Computed values

Crystal; Symmetry; System; Functional; Remark; Result
PbCoSiO4; P63; temperature: 300; HSE06; without scattering by spins; "lattice thermal conductivity along the most conductive direction at 300 K from the Boltzmann transport equation with HSE06 1.06 W/mK; isotropic average of κl at 300 K in the absence of isotopic disorder (HSE06 Boltzmann transport calculation) 1.05 W/mK; lattice thermal conductivity along the a axis at 300 K from the Boltzmann transport equation with HSE06 1.03 W/mK; lattice thermal conductivity along the b axis at 300 K from the Boltzmann transport equation with HSE06 1.03 W/mK; lattice thermal conductivity along the c axis at 300 K (BTE, HSE06) 1.06 W/mK"
Rb4Au3Br; Im-3m; -; G0W0@r2SCAN, before the exciton; -; calculated fundamental gap from G0W0 without electron–hole interaction 2.93 eV
Ge2O3Se; C2; -; r2SCAN+rVV10; -; "density 4.13 g/cm³; energy relative to competing phases 155 meV/atom; E_coh 4.55 eV/atom"
Pb4Fe2Cr3Sb3O16; Cm; -; r2SCAN+U; -; V/N 15.0 A^3/atom